DFT results

Mg$_2$PtAg (space group Fm$\bar{3}$m), compare: mixture | PBEsol against the same mixture relaxed again | E(compound) − E(competing-phase mixture) in PBEsol: -10 meV per atom